Simulation summary

crystal, case, method, remark, "energy of the conduction-band valley at fractional position 0.21 along the Γ→Z line relative to the conduction-band minimum, undoped host [eV]", doped-minus-undoped energy of the conduction valley at 0.21 of the way from Γ to Z relative to the conduction band edge [eV], R-valley energy referenced to the CBM in the undoped host [eV], "Δ energy of the R conduction valley above the CBM, doped vs. undoped [eV]"
InAlP2 (P-4m2) with Sn on 6.25% of the Al sites (6.8×10²⁰ cm⁻³), "ordered alloy, periodic array of neutral dopants, at the undoped r2SCAN lattice, no spin-orbit coupling", HSE06 on r2SCAN geometries, not checked against measurements, 0.135, -0.031, 0.323, 0.018
InAlP2 (P-4m2) with 1.56% Ge substitution for P (3.4×10²⁰ cm⁻³), "neutral dopants arranged periodically in an ordered alloy, fixed undoped r2SCAN cell, without spin-orbit interaction", LAK on r2SCAN geometries, not checked against measurements, 0.137, 0.000, 0.323, 0.001
P-4m2 phase of InAlP2 with cadmium substituted for 6.25% of its indium atoms (6.8×10²⁰ dopants per cm³), "neutral dopants arranged periodically in an ordered alloy, fixed undoped r2SCAN cell, without spin-orbit interaction", LAK on r2SCAN geometries, not checked against measurements, 0.137, 0.000, 0.323, 0.003
P-4m2 phase of InAlP2 with magnesium substituted for 3.12% of its aluminum atoms (3.4×10²⁰ dopants per cm³), "neutral dopants arranged periodically in an ordered alloy, fixed undoped r2SCAN cell, without spin-orbit interaction", r²SCAN, not checked against measurements, 0.133, -0.001, 0.264, -0.009
P-4m2 phase of InAlP2 with cadmium substituted for 3.12% of its indium atoms (3.4×10²⁰ dopants per cm³), "neutral dopants arranged periodically in an ordered alloy, fixed undoped r2SCAN cell, without spin-orbit interaction", TASK on r2SCAN geometries, not checked against measurements, 0.109, -0.001, 0.103, -0.001
"InAlP2:Zn (P-4m2, 12.5% of Al sites, [Zn] = 1.4×10²¹ cm⁻³)", "neutral dopants arranged periodically in an ordered alloy, fixed undoped r2SCAN cell, without spin-orbit interaction", TASK on r2SCAN geometries, not checked against measurements, 0.113, -0.024, 0.117, -0.057